Simulation summary

compound & space group & functional & result \\
\hline
tetragonal CrCaF$_{4}$ & I4/mcm & DFT (r2SCAN) & crystal density 3.59 g/cm^3; E$_{hull}$ (compound itself excluded from the hull) 3 meV per atom; cohesive energy 5.01 eV per atom \\
tetragonal NbTaN & P4/nmm & DFT (r2SCAN) & crystal density 12.04 g/cm^3; E$_{hull}$ (compound itself excluded from the hull) 178 meV per atom; cohesive energy 7.26 eV per atom; density of states at the Fermi energy 0.45 per eV per atom \\
MnFe2Ga3 & P4/mmm & DFT (r2SCAN) & crystal density 7.85 g/cm^3; E$_{hull}$ (compound itself excluded from the hull) 33 meV per atom; cohesive energy 3.64 eV per atom; density of states at the Fermi energy 0.41 per eV per atom \\
hexagonal FeScGe & P$\bar{6}$2m & DFT (r2SCAN) & crystal density 5.88 g/cm^3; E$_{hull}$ (compound itself excluded from the hull) 21 meV per atom; cohesive energy 4.76 eV per atom; density of states at the Fermi energy 0.25 per eV per atom \\